Computed values

Ca2CoPt3Si4 (P-4m2), neutral Co-on-Pt antisite (5-fold site), 30-atom cell; HSE06 (remark: doubtful: the cells may be in different spin or electronic states, so their differences needn't come from the stated change); density of states within about 0.4 eV of the Fermi level: 0.336 states/eV per atom; spin polarisation near the Fermi level: -1.97 %; net spin moment of the cell: 6.248 μB; largest spin moment on one atom: 1.826 μB
Ta2Nb2MoP5 (No. 187); HISS; density of states within about 0.4 eV of the Fermi level: 0.225 states/eV per atom